Calculated properties

compound  case  functional  remark  result
amorphous In-Ga-O with In:Ga = 3:1  Ga atom (bonded to 6 O at 1.90 to 2.17 Å), quenched sample no. 7, free of defects  DFT (r2SCAN)  such values missed their lab check; a learned potential made the glass  ⁷¹Ga quadrupolar coupling constant C_Q -11.7 MHz; asymmetry ηQ of the quadrupole coupling tensor 0.31
amorphous Ga-Zn-O with Ga:Zn = 5:1  Ga atom (bonded to 5 O; to 4 O without the defect; 3.37 Å from the defect) at an O vacancy (charge +2; the missing O was bonded to 3 Ga; nearest metals Ga at 2.6 Å, Ga at 2.7 Å, Ga at 2.8 Å, Ga at 3.0 Å and Ga at 3.4 Å)  LAK on r²SCAN geometries  such values missed their lab check; a learned potential made the glass  ⁷¹Ga quadrupolar coupling constant C_Q -16.1 MHz
non-crystalline In–Ga–Zn oxide with [In]:[Ga]:[Zn] = 2:1:2  Ga atom (bonded to 4 O; 3.20 Å from the defect) at an O vacancy holding one H (charge +1; as H on metal; the missing O was bonded to 2 In and 1 Ga; nearest metals In at 2.0 Å, Ga at 2.0 Å, In at 2.1 Å, Ga at 3.2 Å and Zn at 3.6 Å)  HSE06 on r²SCAN geometries  such values missed their lab check; a learned potential made the glass; includes a lasting rearrangement of the glass  ⁷¹Ga quadrupolar coupling constant C_Q 32.0 MHz
amorphous In-Ga-O with In:Ga = 1:2  Ga atom (bonded to 5 O at 1.88 to 2.02 Å) (the higher in coupling of 2 such), quenched sample no. 5, free of defects  HSE06 on r²SCAN geometries  such values missed their lab check; a learned potential made the glass  ⁷¹Ga quadrupolar coupling constant C_Q 15.9 MHz
Ga2O3 (amorphous)  Ga atom (bonded to 4 O; 2.66 Å from the defect) at an O vacancy holding two H (charge 0; as two H on metals; the missing O was bonded to 3 Ga; nearest metals Ga at 1.9 Å, Ga at 2.2 Å, Ga at 2.6 Å, Ga at 2.7 Å and Ga at 2.9 Å)  LAK on r²SCAN geometries  such values missed their lab check; a learned potential made the glass  ⁷¹Ga quadrupolar coupling constant C_Q -10.4 MHz
amorphous Ga-Zn oxide (Ga:Zn = 1:2)  Ga atom (with a share of the trapped electrons; neighbours O at 1.93, 1.96 and 2.01 Å; nearest metal Zn at 2.57 Å; 1.7 Å from the defect) at an O vacancy holding one H (charge -1; as H on metal; the missing O was bonded to 1 Ga and 3 Zn; nearest metals Zn at 1.3 Å, Ga at 1.7 Å, Zn at 2.0 Å, Zn at 2.1 Å and Zn at 3.2 Å)  HSE06 on r²SCAN geometries  such values missed their lab check; a learned potential made the glass; it may ionize in a larger cell; metals trap two of the electrons, and in HSE06 such forms are almost never as stable as charge +1  ⁷¹Ga quadrupolar coupling constant C_Q -29.6 MHz; asymmetry ηQ of the quadrupole coupling tensor 0.40
amorphous In-Ga-O with In:Ga = 1:5  Ga atom (bonded to 4 O; to 5 O without the defect; 2.22 Å from the defect) at an O vacancy (charge +2; the missing O was bonded to 3 Ga; nearest metals Ga at 2.2 Å, Ga at 2.6 Å, Ga at 2.9 Å, Ga at 3.1 Å and Ga at 3.1 Å)  LAK on r²SCAN geometries  such values missed their lab check; a learned potential made the glass  ⁷¹Ga quadrupolar coupling constant C_Q -15.4 MHz
non-crystalline In–Ga–Zn oxide with [In]:[Ga]:[Zn] = 5:1:3  Ga atom (neighbours O at 1.89, 1.91, 1.98 and 2.11 Å; H at 1.61 Å; nearest metal In at 2.99 Å; 1.61 Å from the defect) at an O vacancy with one H 3.8 Å away (charge -1; as H on metal; the missing O was bonded to 1 Ga and 2 Zn; the metals nearest to the vacant site are In at 1.6 Å, In at 1.8 Å, Zn at 1.9 Å, Zn at 3.5 Å and In at 3.6 Å)  DFT (r2SCAN)  such values missed their lab check; a learned potential made the glass; it may ionize in a larger cell; metals trap two of the electrons, and in HSE06 such forms are almost never as stable as charge +1  ⁷¹Ga quadrupolar coupling constant C_Q 10.2 MHz; asymmetry ηQ of the quadrupole coupling tensor 0.82
non-crystalline In–Ga–Zn oxide with [In]:[Ga]:[Zn] = 1:3:2  Ga atom (bonded to 4 O; 3.09 Å from the defect) at an O vacancy with one H 2.1 Å away (charge -1; as H on metal; the missing O was bonded to 1 In, 1 Ga and 1 Zn; the metals nearest to the vacant site are Zn at 1.5 Å, Ga at 1.6 Å, In at 2.4 Å, Ga at 3.1 Å and Zn at 3.3 Å)  DFT (r2SCAN)  such values missed their lab check; a learned potential made the glass; the structure isn't a minimum in HSE06; metals trap two of the electrons, and in HSE06 such forms are almost never as stable as charge +1  ⁷¹Ga quadrupolar coupling constant C_Q 15.8 MHz; asymmetry ηQ of the quadrupole coupling tensor 0.61
non-crystalline In–Ga–Zn oxide with [In]:[Ga]:[Zn] = 4:1:1  Ga atom (bonded to 4 O; 3.99 Å from the defect) at an O vacancy holding two H (charge +2; as one H on metal and a hydroxyl; the missing O was bonded to 4 In; nearest metals In at 2.1 Å, In at 2.3 Å, In at 2.5 Å, In at 2.6 Å and Ga at 3.3 Å)  HSE06 on r²SCAN geometries  such values missed their lab check; a learned potential made the glass  ⁷¹Ga quadrupolar coupling constant C_Q -7.2 MHz
non-crystalline In–Ga–Zn oxide with [In]:[Ga]:[Zn] = 2:1:1  Ga atom (bonded to 4 O; 3.67 Å from the defect) at an O vacancy with one H 3.7 Å away (charge -1; as H on metal; the missing O was bonded to 1 In, 1 Ga and 1 Zn; the metals nearest to the vacant site are In at 2.2 Å, In at 2.6 Å, Ga at 3.3 Å, Zn at 3.6 Å and Ga at 3.8 Å)  LAK on r²SCAN geometries  such values missed their lab check; a learned potential made the glass; it may ionize in a larger cell; metals trap two of the electrons, and in HSE06 such forms are almost never as stable as charge +1; includes a lasting rearrangement of the glass  ⁷¹Ga quadrupolar coupling constant C_Q 18.9 MHz
amorphous In-Ga-Zn oxide (In:Ga:Zn = 1:2:1)  Ga atom (neighbours O at 1.79, 1.85, 1.85 and 2.00 Å; nearest metal Ga at 2.84 Å; 3.05 Å from the defect) at an O vacancy (charge +2; the missing O was bonded to 1 In and 2 Ga; nearest metals Ga at 2.0 Å, In at 2.4 Å, Ga at 3.0 Å, Ga at 3.1 Å and Ga at 3.2 Å)  DFT (r2SCAN)  such values missed their lab check; a learned potential made the glass  ⁷¹Ga quadrupolar coupling constant C_Q 32.5 MHz; asymmetry ηQ of the quadrupole coupling tensor 0.60